Simulation summary

Calculations on the (110) surface of blue gold (AuIn2) (4.6 Å thick) with DFT (PBEsol) yield a WF of 4.32 eV.
Calculations on tetragonal ordered LiBr0.5Cl0.5 [P4/mmm] with DFT (r2SCAN) yield a mean clamped-ion dielectric constant of 3.016, a directionally averaged long-wavelength refractive index of 1.737 and a linear birefringence (e-ray index minus o-ray index) of -0.006.
Calculations on monoclinic Ge2BiSbTe5 [Cm] with PET-OMat-S (machine-learned potential) yield a lowest Γ-point phonon frequency excluding acoustic modes (imaginary reported as negative) of -66.37 cm-1.
Calculations on a substitutional Br impurity at the S site (Br_{S}) in monoclinic BaSeS [Cc] (substituted fraction x = 1/8) with MACE-MPA-0 (machine-learned potential) yield an energy of substitution of -0.93 eV.
With DFT (PBE), we obtain for a (10-10)-oriented film of indium(III) nitride (InN) (about 12 Å thick, with gallium in place of the outermost indium) a conduction band minimum below the vacuum level of 5.02 eV.
Calculations on tetragonal MgTaNbO6 [P-42_1m] with vdW-DF-cx (remark: doubtful: it includes the strain energy of another functional's geometry) yield an E_form of -2.99 eV/atom.
With DFT (PBE), we obtain for a substitutional Ta impurity at the Nb site (Ta_{Nb}) in tetragonal niobium monocarbide (NbC) [I4/mmm] (+0.75% biaxial strain in the (001) plane, 1/16 doping) an energy of substitution of -0.07 eV.
Calculations on monoclinic Au2MgZnPt8 [Cm] with DFT (PBEsol) yield an E_form of -0.23 eV/atom.
With DFT (r2SCAN), we obtain for vacancy-ordered double perovskite rubidium hexachlorostannate a shear modulus (VRH average) of 7.80 GPa, a polycrystalline Young's modulus (Hill) of 19.78 GPa, a C11 of 21.64 GPa, a C12 of 10.45 GPa, a C44 of 9.75 GPa and a Poisson's ratio (Voigt–Reuss–Hill average) of 0.268.
With DFT (LDA), we obtain for a sheet of 1T-TiSe2 [P-3m1] (1 layer) an electronic density of states near the Fermi level (within about 0.2 eV) of 0.324 states/eV per atom.
With DFT (PBEsol), we obtain for Co2ZnSn [P4/mmm] a lowest Γ-point phonon frequency excluding acoustic modes (imaginary reported as negative) of 146.8 cm-1.
Calculations on the (0001) surface of rhombohedral iron(III) oxide (Fe2O3) [R-3c] (8.9 Å thick) with DFT (PBE) yield a total magnetic moment per atom of 1.19 μB/atom.
When Co (Fm-3m) is measured, the saturation moment per atom is 1.7 μB (fcc, approximate value). Calculations on cubic cobalt (Co) [Fm-3m] with PW91 yield a total magnetic moment per atom of 1.66 μB/atom.
With DFT (PBEsol), we obtain for a (110)-oriented film of ordered Mg0.5Zn0.5O (approximately 8 Å thick, {100} in cubic notation, with germanium replacing the outermost zinc) a conduction band minimum below the vacuum level of 2.43 eV.
With vdW-DF-cx, we obtain for the (11-20) hexagonal RhCo surface [P-6m2] (3.9 Å thick) an electronic density of states near the Fermi level (within about 0.2 eV) of 1.539 states/eV per atom, an electron spin polarization in an energy window around EF of -13.94 % and a highest spin moment of any atom of 1.969 μB.
Calculations on Ni substituting for Co in CoPtSi4 [R-3m] (1 in 4) with optB88-vdW yield an electronic density of states near the Fermi level (within about 0.4 eV) of 0.205 states/eV per atom.
Calculations on a substitutional B impurity at the Si site (B_{Si}) (site 1 of 3) in monoclinic ordered Sn0.125Si0.375Ge0.5 [Cm] (substituted fraction x = 1/12) with DFT (r2SCAN) yield a lattice parameter a of 14.90 Å, a b-axis length of 3.938 Å, a c lattice constant of 6.907 Å, a ⟨d⟩ from the doped site to its 4 NNs of 2.190 Å and a lattice volume change on a per-atom basis of -2.675 %.
Calculations on corundum vanadium(III) oxide with DFT (PBEsol) yield a total magnetic moment per atom of 0.44 μB/atom.
Calculations on WMoSTe3 [C2/m] with DFT (LDA) yield a hole effective mass mh* harmonically averaged over directions of 2.093 m₀.
Experimentally, bulk TiO2 (rutile, P42/mnm) has a smallest direct gap of 3.2 eV. Calculations on the (001) surface of rutile (titania) (7.4 Å thick) with DFT (PBE) yield a calculated Eg^dir of 1.667 eV.
Calculations on the (100) tetragonal LaTi2TaO8 surface [I-4m2] (7.1 Å thick) with PW91 yield a conduction band minimum below the vacuum level of 3.79 eV.
Calculations on the (111) surface of cubic nickel (Ni) [Fm-3m] (4.1 Å thick) with DFT (PBE) yield an electronic density of states near the Fermi level (within about 0.2 eV) of 1.935 states/eV per atom, an electron spin polarization in an energy window around EF of -81.03 % and a highest spin moment of any atom of 0.675 μB.
With SCAN, we obtain for NiSi2 [Fm-3m] an electronic density of states near the Fermi level (within about 0.4 eV) of 0.278 states/eV per atom.
With DFT (PBEsol), we obtain for the (11-20) rhombohedral ordered Mg0.25Zn0.75O surface [R3m] (8.1 Å thick) a VBM depth below vacuum of 5.72 eV.